DFT results

Calculations on Hf₆O in P-31m with r²SCAN yield a compression modulus of 136 GPa. With r²SCAN, we obtain for CaInNbO₅ in C2/c a V/N of 15.1 A^3/atom. Calculations on CsBaSbF₆ in P3 with r²SCAN yield an energy spacing of the two uppermost valence bands of 1.77 eV. Calculations on Y₃PdPt₂ in Cmmm with r²SCAN yield an average atomic basin volume of yttrium from Bader analysis of 14.7 Å^3, an average atomic basin volume of palladium from Bader analysis of 25.9 Å^3 and an average atomic basin volume of platinum from Bader analysis of 28.5 Å^3. Calculations on AgHgSI in Pmma with r2SCAN+rVV10 yield an energy spacing of the two uppermost valence bands of 0.00 eV. With r²SCAN, we obtain for Sr₂PtGa₃ in Pmm2 a 5d-projected electron count per Pt site in the occupied bands of 9.2, an occupied Pt 5d band centre relative to EF of -3.09 eV, a 4s-projected electron count per Ga site in the occupied bands of 1.3, an occupied Ga 4s band centre relative to EF of -6.36 eV, a 4p-projected electron count per Ga site in the occupied bands of 2.5 and an occupied Ga 4p band centre relative to EF of -2.20 eV. Calculations on Ba₃BiSb₂O₉ in P-3m1 with r²SCAN yield a plasma energy of 2.10 eV, a root-mean-square Fermi velocity of 3.51 ×10⁵ m/s, a ρ·λ of 44.6 ×10⁻¹⁶ Ω m², a lowest plasma frequency ωp of 1.44 eV, a max. plasma freq. of 2.37 eV and a best-axis ρλ of 37.5 ×10⁻¹⁶ Ω m². With HSE, we obtain for GaAsO4·H2O in C2/c a calculated min. direct gap of 5.17 eV and a calculated Eg (with SOC) of 5.17 eV. With r²SCAN, we obtain for Sc₄Ag₃Ga in R-3m a N_3d(EF) of Sc in states/(eV·Sc atom) of 0.98, a N_4d(EF) of Ag in states/(eV·Ag atom) of 0.076, a N_4s(EF) of Ga in states/(eV·Ga atom) of 0.015 and a N_4p(EF) of Ga in states/(eV·Ga atom) of 0.38. With r²SCAN, we obtain for MnPd₅Cu₄ in P4/mmm a ⟨q_Bader⟩(Mn) of 0.88 e, a ⟨q_Bader⟩(Pd) of -0.37 e and a ⟨q_Bader⟩(Cu) of 0.24 e. With r²SCAN, we obtain for La₂Cu₄InSn₃ in P-4m2 an absolute value of eQV_zz/h at the indium nucleus of 242 MHz and a maximum indium nuclear quadrupole resonance (NQR) frequency of 40.4 MHz. Calculations on MgNiSn₂ in Cmcm with r²SCAN (remark: metallic, and in good metals electrons carry most of the heat) yield a Pugh's ductility index (B/G) of 3.84, a longitudinal speed of sound of 3.93 km s⁻¹, a shear-wave speed cs of 1.73 km s⁻¹, an average acoustic velocity of 1.95 km s⁻¹, a characteristic Debye temperature Θ of 215 K and a κ_min of 0.56 W/m-K.